According to PET-OMat-S (machine-learned potential), Ti3ZrCrN5 [Cm] has a bulk modulus B_0 of 230 GPa.

According to SevenNet-0 (machine-learned potential), ordered In₀.₅Al₀.₅GaO₃ [Cm] has a bulk modulus B_0 of 145 GPa.

At the DFT (PBE) level, ZrOTe [P2₁3] shows a bulk modulus B_0 of 110 GPa.

According to DFT (PBE), Sn₂Sc₂Te₅ [Cm] has a bulk modulus B_0 of 35 GPa.

At the Stillinger-Weber (force field) level, Cd₂Zn₄S₃TeSe₂ [Cm] shows a bulk modulus B_0 of 73 GPa.

At the DFT (PBEsol) level, luzonite-type Al₀.₂₅Ga₀.₇₅As shows a bulk modulus B_0 of 70 GPa.

At the SevenNet-0 (machine-learned potential) level, Na₃Ag₂F₅ [Immm] shows a bulk modulus B_0 of 43 GPa.

According to DFT (PBEsol), Ga₂NP [P3m1] has a bulk modulus B_0 of 112 GPa.

At the DFT (PBEsol) level, ordered MgSn₀.₅Si₀.₅O₃ [R3] shows a bulk modulus B_0 of 168 GPa.

At the PET-OMAD-S (machine-learned potential) level, WMo₂Si₆ [C222] shows a bulk modulus B_0 of 206 GPa.

At the SevenNet-l3i5 (machine-learned potential) level, ordered Hf₀.₅Ti₀.₅NbC₂ [C2/m] shows a bulk modulus B_0 of 254 GPa.

At the PET-OMAD-S (machine-learned potential) level, GeCSi₁₀ [Cm] shows a bulk modulus B_0 of 95 GPa.

According to PET-OMAD-S (machine-learned potential), PdAuSn₈ [C222] has a bulk modulus B_0 of 61 GPa.

At the MACE-MPA-0 (machine-learned potential) level, HfTiN [Cmmm] shows a bulk modulus B_0 of 210 GPa.

At the PET-OMat-S (machine-learned potential) level, NbV₂MoO₆ [R3] (remark: doubtful: it relaxed to a cell whose proportions differ from the given one's by over 8%) shows a bulk modulus B_0 of 156 GPa.

At the PET-OMAD-S (machine-learned potential) level, Y6GaC2Pb [P4/mmm] shows a bulk modulus B_0 of 78 GPa.

At the SevenNet-l3i5 (machine-learned potential) level, LuTiB₂O₆ [R3̄] shows a bulk modulus B_0 of 160 GPa.

At the DFT (PBE) level, gallium antimonide shows a bulk modulus B_0 of 44 GPa. Experiment gives it a bulk modulus of 56.43 GPa.

At the DFT (PBEsol) level, WSnTe4 [Imma] shows a bulk modulus B_0 of 22 GPa.

According to PET-MAD-S 1.6 (machine-learned potential), lithium [Im3̄m] has a bulk modulus B_0 of 12 GPa. Experimentally, Li (Im-3m) has a bulk modulus of 12 GPa (bcc).

At the PBE+D3(BJ) level, ordered Sb₂S₁.₅Se₁.₅ [P2₁/m] shows a bulk modulus B_0 of 32 GPa.

According to DFT (PBE), ordered Hf₀.₅Zr₀.₅N [P4/mmm] has a bulk modulus B_0 of 260 GPa.

At the vdW-DF-cx level, Mg2AgAu [P4/mmm] shows a bulk modulus B_0 of 84 GPa.

At the MACE-MPA-0+D3(BJ) (machine-learned potential) level, In4SbP3 [P-43m] shows a bulk modulus B_0 of 64 GPa.